Sr2Cu2MgO2Se2 [I4/mmm] (at 16 GPa) was studied in HSE06, where its relative volume change equals -14.28 %.